Computed values

MgO(100) (clean surface), surface O atom (bonded to 4 Mg, and to Ti of the adsorbate; 0.4 Å above the adsorbate-free surface's top heavy atom) beside intact adsorbed Ti(NMe2)4, coverage = 0.71/nm2 by HSE06 ΔSCF on r2SCAN+rVV10 geometries (remark: its lab check passed, but had no case like this) -> O 1s XPS binding energy referred to the vacuum level of the surface before adsorption and calibrated to a single measured peak 533.79 eV, ΔBE(O 1s) vs. the substrate peak 0.09 eV
nitrogen at the asymmetric (10 6̄ 4̄ 1)/(8 6̄ 2̄ 9̄) grain boundary with 70° misorientation in hexagonal close-packed ruthenium, lowest-energy configuration from the search, coverage 7.94 nm⁻² by LAK + Landauer transport (remark: the same calculation in r2SCAN missed its lab check on pure metals' clean boundaries; the solute changed the boundary's structure; a lower structure may exist) -> segregation-induced change in GB specific resistance 0.108 fΩ m², area-normalized resistance 0.873 fΩ m², mean reflection coefficient for electrons arriving from the (10 6̄ 4̄ 1) grain 55.3 %, mean reflection coefficient for electrons arriving from the (8 6̄ 2̄ 9̄) grain 60.7 %, Landauer conductance per unit cross-sectional area 0.6639 ×10¹⁵ S/m²
a-In–Ga–Zn–O with cation ratio In:Ga:Zn = 3:1:2, In atom (bonded to 5 O and 1 H; to 6 O without the defect; 2.04 Å from the defect) at an O vacancy holding two H (charge +2; as one H on metal and a hydroxyl; the missing O was bonded to 2 In, 1 Ga and 1 Zn; nearest metals In at 2.0 Å, In at 2.2 Å, Ga at 2.2 Å, Zn at 2.9 Å and Ga at 3.4 Å) by LAK on r2SCAN geometries (remark: such values missed their lab check, which had only other elements; a learned potential made the glass; the sign means little, as η is near 1) -> ¹¹⁵In NMR quadrupolar coupling parameter C_Q 179 MHz
regular Si atom (as a self-trapping site) near the interface of monoclinic HfO2(001) on amorphous SiO2, at a depth of 0.6 Å in amorphous SiO₂ from interface 1, 4-fold coordinated by O by HISS (remark: one site in one model; shallow levels aren't counted; includes a wider rearrangement of the stack; the carrier is trapped on other atoms nearby) -> lowest-formation-energy charge state at the VBM of monoclinic HfO₂ 2 e, stable charge with the Fermi level at the CBM of monoclinic HfO₂ -2 e
sinoite (disilicon dinitride oxide), interstitial H atom paired with a N-on-O antisite defect, charge 0, Cs symmetry, local vibrational mode: the 2nd highest of 2, a bend or wag of H across its bond to N by r²SCAN (remark: may lie within the host's longitudinal optical band) -> fraction of the mode's kinetic energy localized on the defect's H atom 0.64, fraction of the mode's kinetic energy localized on the defect's N atom 0.24
gas-phase dissociation In(CH2tBu)Cl2 → In(CH2tBu)Cl + Cl by PBE0-D3(BJ)//ωB97X-D3(BJ) (remark: not checked against measurements) -> bond cleavage energy at 0 K 3.89 eV
an isolated pair of neutral Ni and Ru atoms, lowest electronic state found by scalar-relativistic r2SCAN -> energy of the highest occupied orbital at an internuclear distance of 0.3 Å -4.47 eV, energy of the highest occupied orbital at an internuclear distance of 0.35 Å -4.19 eV, energy of the highest occupied orbital at an internuclear distance of 0.4 Å -4.79 eV, energy of the highest occupied orbital at an internuclear distance of 0.45 Å -4.79 eV, energy of the highest occupied orbital at an internuclear distance of 0.5 Å -4.16 eV, energy of the highest occupied orbital at an internuclear distance of 0.6 Å -4.59 eV
substitutional Au on the W site in amorphous W₂N, mean of the per-site values by PBEsol on r2SCAN geometries (remark: not checked against measurements; a learned potential made the glass; some hops end in hardly any well; only 2 sites gave a value; sites were chosen for an easy hop of the host's atom) -> migration energy for exchange with a neighbouring W vacancy 0.37 eV, vacancy-hop activation energy relative to W self-diffusion (migration barrier difference minus binding energy) -1.11 eV
CH₃N(CH₂)CH₃ on Al-terminated Al₃Ta(110) by RPBE//rev-vdW-DF2 (remark: the same calculation in rev-vdW-DF2 missed its lab check) -> formation energy (gas-phase references: CH₄, NH₃, H₂) 3.16 eV
breakup of surface-bound SiCl₂F₂ into surface-bound SiClF₂ and Cl fragments on (021)-oriented, Si-terminated C49 TiSi₂ (crystal axes chosen so that a < c < b) by harmonic transition-state theory on RPBE//rev-vdW-DF2 (remark: the saddle is mainly another motion than the bond's breaking; the reactant is unbound in this method, so this means little) -> 200 °C forward rate constant, log10(k/s⁻¹) 3.2, 300 °C forward rate constant, log10(k/s⁻¹) 4.7, 400 °C forward rate constant, log10(k/s⁻¹) 5.8
gas-phase dissociative ionization e⁻ + SiH3(iPr-amd) → SiH2(iPr-amd) + H⁺ + 2 e⁻, iPr-amd: N,N'-diisopropylacetamidinato by PBE0-D3(BJ)//ωB97X-D3(BJ) (remark: not checked against measurements) -> thermochemical threshold at 0 K 17.17 eV
wurtzite AlN alloyed with B and Y at 8.33% and 8.33% of the cation sites, respectively, no applied stress, one SQS realization with cell contents Al₄₀B₄Y₄N₄₈ by PBEsol -> vL along c at constant D 9.79 km/s
inward hopping of O at the Rh (111) facet, 10.6 oxygen adatoms per square nanometer (6 per cell), all left on the surface but the most weakly bound, which moves from its best buried site no deeper than 2.15 Å to its best site 2.15 to 4.3 Å deep by BEEF-vdW on rescaled rev-vdW-DF2 geometries (remark: not checked against measurements) -> overall activation energy (no ZPE) 1.87 eV
gas-phase ion-pair formation e⁻ + ZnEt(NCO) → ZnEt⁺ + NCO⁻ + e⁻ by ωB97M-V//ωB97X-D3(BJ) (remark: not checked against measurements) -> thermochemical threshold at 0 K 8.04 eV
gas-phase dissociative ionization e⁻ + Ru(Me-amd)2 → Ru(Me-amd)⁺ + Me-amd + 2 e⁻, Me-amd: N,N'-dimethylacetamidinato by PBE0-D3(BJ)//ωB97X-D3(BJ) (remark: not checked against measurements) -> thermochemical threshold at 0 K 10.04 eV
dissociative (e,2e) reaction of gas-phase ZnH(NiPr₂) leading to neutral Zn(NiPr₂) and the H⁺ ion by r2SCAN-D4//ωB97X-D3(BJ) (remark: not checked against measurements) -> thermochemical threshold at 0 K 17.04 eV
vertical stack of 4 WS₂ monolayers in the order AbA/CaC/AcA/CbC, site letters run upward through the stack, cations lowercase and anions uppercase by rev-vdW-DF2 with spin-orbit coupling (remark: not checked against measurements) -> avg. ESP at layer 2 atoms minus avg. ESP at layer 1 atoms (bottom-up numbering) 67.7 mV, avg. ESP at layer 3 atoms minus avg. ESP at layer 2 atoms (bottom-up numbering) 0.0 mV, avg. ESP at layer 4 atoms minus avg. ESP at layer 3 atoms (bottom-up numbering) -67.7 mV
Er-substituted m-phase HfO₂ (P21/c) with an Er cation fraction of 6.25% and a compensating O-vacancy fraction of 1.56%, no applied stress, one SQS realization with cell contents Hf₃₀Er₂O₆₃ by r²SCAN (remark: not checked against measurements) -> minimum pseudocubic lattice parameter 5.147 angstrom, intermediate pseudocubic lattice parameter 5.188 angstrom, longest pseudocubic lattice parameter 5.316 angstrom
hydroxylated anatase TiO2(001), with 4.7 terminal OH per nm², Si atom (bonded to N and 3 C) of intact adsorbed SiMe3(NMe2), coverage 0.78 per nm² by r2SCAN ΔSCF on r2SCAN+rVV10 geometries (remark: its lab check passed, but had no case like this; the real surface's full reconstruction is left out; at best metastable, as a reacted form is lower) -> Si 2p3/2 XPS binding energy referred to the vacuum level of the surface before adsorption and calibrated to a single measured peak 105.92 eV
monoclinic (P21/c) ZrO2 with Yb on 18.8% of the cation sites and compensating vacancies on 4.69% of the O sites, stress-free, one quasi-random Zr26Yb6O61 cell by r2SCAN+rVV10 (remark: not checked against measurements; the monoclinic phase is strongly distorted; 4f levels left out) -> calculated bandgap energy (counting any defect levels) 4.16 eV
gas-phase ion-pair formation e⁻ + W(CO)5(NCMe) → W(CO)4(NCMe)⁻ + CO⁺ + e⁻, NCMe: acetonitrile by r2SCAN-D4//ωB97X-D3(BJ) (remark: not checked against measurements) -> thermochemical threshold at 0 K 14.29 eV
gaseous YCl, name: yttrium monochloride by ωB97M-V//ωB97X-D3(BJ) -> spin multiplicity of the ground state 1
isolated neutral C–Lu diatomic system, lowest electronic state found, relative to the separated-atom limit by scalar-relativistic LDA (remark: not checked against measurements) -> energy relative to the separated atoms at R = 0.5 Å 643.6 eV, energy relative to the separated atoms at R = 0.6 Å 356.7 eV, energy relative to the separated atoms at R = 0.7 Å 203.5 eV, energy relative to the separated atoms at R = 0.8 Å 115.8 eV, energy relative to the separated atoms at R = 0.9 Å 65.54 eV, energy relative to the separated atoms at R = 1 Å 36.82 eV
gas-phase dissociative electron attachment e⁻ + LaCl2(NMe2) → LaCl2⁻ + NMe2 by ωB97M-V//ωB97X-D3(BJ) (remark: not checked against measurements) -> thermochemical threshold at 0 K 2.50 eV